{"compound": "Cu2MgV2O8", "space_group": "P2_1/c", "method": "DFT-r2SCAN", "46 component of the elastic stiffness tensor in Voigt notation [GPa]": 1.3}
{"compound": "SrCuSbS3", "space_group": "Pbam", "method": "r²SCAN shifted to the HSE06 gap", "calculated onset energy in excess of the band gap Eg [eV]": 0.29, "threshold energy for direct absorption of 10 per micrometer [eV]": 2.73, "absorption coefficient at 589 nm from direct transitions [per μm]": 0.10, "maximum theoretical PV efficiency for a 0.5-micrometer-thick absorber (direct absorption only) [%]": 15.4}